| Crystal | Symmetry | Case | lab value | Theory | Remark | Result |
|---|---|---|---|---|---|---|
| amorphous In2O3 (a-In2O3) | - | In atom (bonded to 6 O at 2.03 to 2.39 Å), defect-free quenched configuration #3 | - | DFT (r2SCAN) | such values missed their lab check, which had only other elements; a learned potential made the glass | ¹¹⁵In NQCC (C_Q) -313 MHz; electric field gradient asymmetry parameter 0.52 |
| perovskite CaTiO3 supercell of 8 formula units with 1 Ti replaced by Mg and 1 O removed | - | most stable configuration found, fully relaxed, P1 symmetry, pseudocubic a ≤ b ≤ c | - | DFT (PBEsol) | not checked against measurements; includes local shifts around the defects | mean polar off-centring of titanium along the a axis 0.005 Å; mean Ti polar displacement along the b axis 0.011 Å; average Ti polar off-centering along c 0.045 Å |
| amorphous SiO2 with 4.1 OH per nm² | - | surface O atom (bonded to H and Si, and to Al of the adsorbate; donating an H bond to O; 0.1 Å below the adsorbate-free surface's top heavy atom) beside intact adsorbed AlMe3, coverage 0.69 per nm² | - | r2SCAN ΔSCF on r2SCAN+rVV10 geometries | its lab check passed, but had no case like this; one small patch, and a learned potential made the glass; the surface is metastable, as it has a lower form; at best metastable, as a reacted form is lower | O 1s core-electron binding energy (CEBE) from the adsorbate-free substrate's vacuum level on a scale anchored to one measured line 538.74 eV; XPS chemical shift of O 1s from the substrate component 0.54 eV; initial-state contribution to the O 1s core-level shift relative to the substrate peak 0.33 eV; O 1s final-state shift vs. the substrate line 0.21 eV |
| monoclinic HfO2 | P21/c | interstitial B, charge 0, spin 1/2, about C1 symmetry, nucleus: O with 1 B at 1.50 Å and 3 Hf at 2.11 to 2.35 Å, 1.5 Å from the atom with the most spin | - | DD-PBE0 on HSE06 geometries | this charge is never the stable one; the sign means little, as η is near 1 | e²qQ/h for ¹⁷O -3.57 MHz |
| Mn at the Σ11 (332)[1-10] symmetric tilt grain boundary in fcc Cu | - | 0.83 solute atoms per nm² | - | DFT (r2SCAN) | this method missed its lab check | segregation energy at the most favorable segregation site, referenced to the lowest-energy bulk Cu site (negative means segregation is favorable) -0.25 eV |
| SiH4 adsorption on Ni-terminated δ-Ni2Si(100), axes ordered b < a < c | - | - | - | optB88-vdW//rev-vdW-DF2 | the same calculation in rev-vdW-DF2 missed its lab check on binding energies | ΔG_ads (harmonic approximation, 200 °C, 10 Pa) -0.43 eV; ΔG_ads (harmonic approximation, 300 °C, 10 Pa) -0.20 eV; ΔG_ads (harmonic approximation, 400 °C, 10 Pa) 0.03 eV |
| single O atom on a freestanding h-BN monolayer with one N vacancy | - | at the permeation transition state, relaxed defect with two inequivalent sides, one labeled upper | - | rev-vdW-DF2 on r2SCAN+rVV10 geometries | - | total magnetic moment μ_tot (spin contribution) 1 Bohr magnetons |
| rock-salt Al0.83Sc0.17N doped with 50 at.% Ga (cation basis) | - | no applied stress, one SQS realization with cell contents Ga24Al16Sc8N48 | - | HSE06 on r2SCAN+rVV10 geometries | not checked against measurements | VBM relative to wurtzite, aligned at the anions 0.66 eV; ΔEc relative to wurtzite (anion-aligned) -0.29 eV |
| the reaction CH3O* → HCHO* + H* on Si-terminated tetragonal MoSi2(112) | - | - | - | harmonic transition-state theory on rev-vdW-DF2 | this method missed its lab check on barriers | log10 kf(200 °C) in s⁻¹ -4.5; log10 kf(300 °C) in s⁻¹ -1.5; log10 kf(400 °C) in s⁻¹ 0.6; 300 °C reverse rate constant per site at unit coverages, log10(k/s⁻¹) 1.8 |
| reaction MoCl5* + SiH3* → MoCl4* + SiH3Cl* on the Si-terminated Mo3Si(110) surface | - | - | - | harmonic transition-state theory on optB88-vdW//rev-vdW-DF2 | the same calculation in rev-vdW-DF2 missed its lab check on barriers; close to its periodic image, so may depend on the cell's size | log10 of the site-normalized forward rate constant in s⁻¹ at unit coverages, 200 °C 3.4; log10 of the site-normalized forward rate constant in s⁻¹ at unit coverages, 300 °C 5.0; log10 of the site-normalized forward rate constant in s⁻¹ at unit coverages, 400 °C 6.1; 300 °C reverse rate constant per site at unit coverages, log10(k/s⁻¹) 0.1 |
| amorphous mixed oxide of indium, gallium and zinc in the atomic proportions 1:3:2 | - | Ga atom (bonded to 4 O; to 5 O without the defect; 2.34 Å from the defect) at an O vacancy holding one H (charge +1; as H on metal; the missing O was bonded to 1 In and 3 Ga; nearest metals Ga at 1.6 Å, Ga at 2.3 Å, In at 2.4 Å, Ga at 2.5 Å and Ga at 3.1 Å) | - | DFT (r2SCAN) | such values missed their lab check; a learned potential made the glass | C_Q (e²qQ/h) of ⁷¹Ga -13.6 MHz; electric field gradient asymmetry parameter 0.89 |
| Co atom at the [1-100]-axis symmetric tilt grain boundary on the (11-23) plane of hcp Ru | - | optimal segregation site, A = 0.83 nm² per solute atom | - | DFT (r2SCAN) | - | shortest Co-Ru distance from the solute 2.42 Å; Bader charge of the cobalt solute 0.21 e; m_Hirshfeld of the Co solute 1.76 Bohr magnetons; volume of the Voronoi polyhedron around the Co solute 13.8 Å^3 |
| electron-impact fragmentation of Cu(NH2)2 gas into the positive ion Cu(NH2)⁺ and the negative ion NH2⁻ | - | - | - | ωB97M-V//ωB97X-D3(BJ) | not checked against measurements; the double hybrid and the other functionals disagree | thermodynamic threshold energy at 0 K 9.86 eV |
| gas-phase dissociative ionization e⁻ + AlMe2(NMe3) → AlMe(NMe3)⁺ + CH3 + 2 e⁻ | - | - | - | CCSD(T)//ωB97X-D3(BJ) | not checked against measurements | thermodynamic threshold energy at 0 K 8.33 eV |
| low-density a-InGaZnO4 (ρ = 5.24 g/cm³) | - | O atom (bonded to 1 In, 1 Ga and 1 Zn; 3.07 Å from the defect) at an O vacancy (charge 0; the missing O was bonded to 2 Ga and 1 Zn; nearest metals Ga at 1.5 Å, Ga at 1.6 Å, Zn at 1.9 Å, Zn at 3.1 Å and Ga at 3.7 Å) | - | DFT (r2SCAN) | such values missed their lab check; a learned potential made the glass | ¹⁷O QCC (C_Q) 4.74 MHz; electric field gradient asymmetry parameter 0.83 |
| gaseous PbCl3⁻ | - | singlet, anion of: lead trichloride | - | ωB97X-D3(BJ) | - | harmonic vibrational wavenumber (mode 1 of 6, in increasing order) 82 cm^-1; harmonic vibrational wavenumber (mode 2 of 6, in increasing order) 83 cm^-1; harmonic vibrational wavenumber (mode 3 of 6, in increasing order) 93 cm^-1; harmonic vibrational wavenumber (mode 4 of 6, in increasing order) 255 cm^-1; harmonic vibrational wavenumber (mode 5 of 6, in increasing order) 256 cm^-1; harmonic vibrational wavenumber (mode 6 of 6, in increasing order) 285 cm^-1 |
| non-crystalline Si4O5N2 | - | one N2 molecule, at one cell's bottleneck, in a ring of 6 Si, 3 N and 3 O atoms, centred 2.06 Å from the nearest atom of the undisturbed glass, closest contact N to N 2.38 Å | - | r2SCAN+rVV10 | a learned potential made the glass | jump length across the barrier 6.8 Å; Δr_max of the glass atoms (initial to final state of the jump) 0.2 Å; hopping barrier for that one jump from its shallower minimum, using coarser settings 2.14 eV; single-hop migration barrier from the deeper site (coarser settings) 2.76 eV |
| B3 (zinc blende) Al0.67Sc0.33N substitutionally doped with 4.17 cation% Ti and 4.17 anion% C | - | no applied stress, one SQS realization with cell contents Al30Sc16Ti2C2N46 | - | DFT (LDA) | the same calculation in HSE06 missed its lab check | calculated Eg (counting any defect levels) 2.24 eV |
| NH adsorbed on Si-terminated IrSi(011) (axes b < a < c) | - | - | - | r2SCAN+rVV10//rev-vdW-DF2 | the same calculation in rev-vdW-DF2 missed its lab check | formation energy (reference species: NH3(g), H2(g)) 0.42 eV |
| the gas-phase dissociative ionization e⁻ + MoMeCl → MoMe⁺ + Cl + 2 e⁻ | - | - | - | ωB97M-V//ωB97X-D3(BJ) | not checked against measurements | thermodynamic threshold energy at 0 K 11.26 eV |
| the reaction N2* → 2 N* on Rh(211) | - | - | - | RPBE//rev-vdW-DF2 | not checked against measurements | surface reaction energy ΔE, each adsorbate in its own cell 0.02 eV |
| zinc-blende GaAs | F-43m | Fe substituting for Ga | GaAs (F-43m): defect level above the valence band 0.49 eV (for Fe, acceptor, conductivity), defect level below the conduction band 0.85 eV (for Fe, 218 K, acceptor, substitutional, DLOS) | r2SCAN with HSE06 band edges | spin-orbit coupling matters here, and is left out; less sure for a partly filled d or f shell; this method missed its lab check | ε(−/0) − Ev 0.66 eV; Ec − ε(−/0) 0.70 eV |
| Ga-Zn-O in the amorphous phase (Ga:Zn at. ratio 1:5) | - | H atom (neighbours Zn at 1.71 Å (which has 4 O), Zn at 1.75 Å (3 O); nearest O at 2.42 and 2.52 Å) at interstitial H (charge 0; as H on metal; nearest metals Zn at 1.7 Å, Zn at 1.7 Å, Zn at 2.4 Å, Ga at 3.0 Å and Ga at 3.3 Å) | - | HSE06 on r2SCAN geometries | a learned potential made the glass; this form is never the stable one in HSE06 | l = 0 component of the spin population in the atom's PAW augmentation sphere 0.181 electrons |
| reaction Mo(C6H6)2* → Mo(cyclo[CCHCHCHCHCH])(C6H6)* + H* on Mo(110) precovered with 4.6 H per nm² | - | slab cell with a surface area of 1.75 nm² | - | rev-vdW-DF2 | this method missed its lab check on clean surfaces' barriers; any barrier to entering the layer is left out | apparent activation energy relative to the gas-phase reactant -1.21 eV |